Formula; Case; Functional; Remark; Result
amorphous Al2O3; reaction Al-O + HF → Al-F + H-O of one molecule with one Al-O bond, at one 1.88 Å bond picked for a low transition state, with the attacked Al bonded to 5 O, and the leaving O to 3 Al at angles of 94° and 131° to the bond; rev-vdW-DF2 on r2SCAN+rVV10 geometries; "barely checked against measurements; a learned potential made the glass; probably about 0.2 eV too low, to judge by coupled cluster on molecules; the search is unsure in glasses with a metal"; transition-state energy (relative to the free gas and the empty glass) -0.41 eV
clean (110) facet of Mo; "reaction [C6H5O]* + MoO2Cl2 → Cl* + [C6H5O]MoO2Cl* at a full inhibitor layer of phenol (bound by phenol → C6H5O* + ½ H2; 2.6 per nm²), A = 1.54 nm² per cell"; r2SCAN+rVV10; "not checked against measurements; the top may be a constrained point on the way into the layer"; transition-state energy (relative to the separated reactants) 0.19 eV
hydroxylated monoclinic ZrO2(-111), with 4.5 bridging OH per nm²; "reaction O-H* + Ru(EtCp)2 → O-Ru(EtCp)* + EtCpH (Ru(EtCp)2 = bis(ethylcyclopentadienyl)ruthenium) at a full inhibitor layer of butylphosphonic acid (bound by BuPO3H2 + OH* → PC4H10O3* + H2O; 4.5 per nm²), 1.33 nm² cell"; optB88-vdW//r2SCAN+rVV10; "not checked against measurements; from a constrained structure, not a true saddle; the reference layer relaxed to a lower form"; "transition-state energy (relative to the separated reactants) 8.87 eV; activation barrier (from the adsorbed state) 9.96 eV; shift of the transition-state energy by the inhibitor (inhibited less uninhibited surface, each at its best site) 8.34 eV"
bare Ru(0001); "reaction RuO4 → RuO3* + O* at a full inhibitor layer of pivalic acid (bound by tBuCOOH → C5H9O2* + ½ H2; 3.8 per nm²), less one molecule per cell,, 1.57 nm² cell"; rev-vdW-DF2//r2SCAN+rVV10; "not checked against measurements; an unconfirmed saddle; other bonds change too"; "transition-state energy (relative to the separated reactants) -4.54 eV; shift of the transition-state energy by the inhibitor (inhibited less uninhibited surface, each at its best site) 0.00 eV"
methylated amorphous SiO2 with 2.8 × 10¹⁴ Si-CH3/cm² and 1.4 × 10¹⁴ OH/cm² (SiOCH model); "reaction [C4H11O3Si]* + Ru(tmm)(CO)3 → [C4H11O3Si]Ru(tmm)(CO)2* + CO (Ru(tmm)(CO)3 = tricarbonyl(trimethylenemethane)ruthenium) at a full inhibitor layer of butyltrihydroxysilane (bound by Si(nBu)(OH)3 → SiC4H11O3* + H*; 2.8 per nm²), A = 1.45 nm² per cell"; HSE06-D3(BJ)//r2SCAN+rVV10; "not checked against measurements; an unconfirmed saddle; one patch of a glass that a learned potential made; the slab may have a lower form"; "transition-state energy (relative to the separated reactants) 1.35 eV; activation barrier (from the adsorbed state) 1.93 eV"
amorphous TiO2 with 4.1 OH per nm²; "reaction [C4H9O3P]H* + Ru(EtCp)2 → [C4H9O3P]Ru(EtCp)* + EtCpH (Ru(EtCp)2 = bis(ethylcyclopentadienyl)ruthenium) at a full inhibitor layer of butylphosphonic acid (bound by BuPO3H2 + OH* → PC4H10O3* + H2O; 3.4 per nm²), 1.46 nm² cell"; r2SCAN+rVV10; "not checked against measurements; one patch of a glass that a learned potential made"; "transition-state energy (relative to the separated reactants) 1.88 eV; activation barrier (from the adsorbed state) 2.77 eV; reaction energy (from the separated reactants to the adsorbed products) 0.41 eV; reaction energy (from the separated reactants to the separated products) 1.75 eV"
OH-terminated amorphous HfO2 (6.7 OH nm⁻²); "reaction [C4H9O3P]H* + Hf(OtBu)4 → [C4H9O3P]Hf(OtBu)3* + tBuOH (Hf(OtBu)4 = tetrakis(tert-butoxo)hafnium) at a full inhibitor layer of butylphosphonic acid (bound by BuPO3H2 + OH* → PC4H10O3* + H2O; 3.3 per nm²), less one molecule per cell,, A = 1.19 nm² per cell"; HSE06-D3(BJ)//r2SCAN+rVV10; "not checked against measurements; one patch of a glass that a learned potential made"; transition-state energy (relative to the separated reactants) -0.48 eV
NH2/NH-terminated amorphous Si3N4 (4.3 NH2/nm², 4.3 NH/nm²); "reaction N-H* + Hf(NMe2)4 → N-Hf(NMe2)3* + HNMe2 (Hf(NMe2)4 = tetrakis(dimethylamido)hafnium) at a full inhibitor layer of benzotriazole (bound by benzotriazole + NH2* → C6H4N3* + NH3; 3.4 per nm²), less one molecule per cell,, A = 1.16 nm² per cell"; r2SCAN+rVV10; "not checked against measurements; its edge-sharing tetrahedra may be unusually reactive; one patch of a glass that a learned potential made; the slab has a lower form"; "transition-state energy (relative to the separated reactants) 0.46 eV; activation barrier (from the adsorbed state) 1.51 eV; shift of the transition-state energy by the inhibitor (inhibited less uninhibited surface, each at its best site) 1.38 eV; reaction energy (from the separated reactants to the adsorbed products) 0.30 eV; reaction energy (from the separated reactants to the separated products) -0.07 eV"